Simulation summary

Within r2SCAN shifted to the HSE06 gap, Cs3ThF7 in Cm is found to have an onset of direct absorption at 1 per μm of 8.25 eV, a calculated onset above band gap of 0.41 eV, an onset of direct absorption at 10 per μm of 9.29 eV, a direct absorption at 589 nm of 0.00 per μm and an efficiency of an ideal solar cell 0.5 μm thick by direct absorption of 0.0 %.